First-principles data

Calculations on a Cl atom (bonded to Cl, and to N and Hf of the surface) of intact adsorbed Cl2 on amino-functionalized (001) facet of monoclinic-phase HfO2, carrying 3.8 NH2 bridges and 3.8 OH bridges per nm² (coverage = 0.95/nm2) with r2SCAN ΔSCF on r2SCAN+rVV10 geometries (remark: its lab check passed, but had no case like this; the surface is metastable, as it has a lower form; at best metastable, as a reacted form is lower; a bond of the surface opens; less sure, as electrons probably drifted into a level that the hole pulls down) yield an E_B(Cl 2p3/2) (adsorbate-free surface E_vac = 0, calibrated to one experimental line) of 204.32 eV.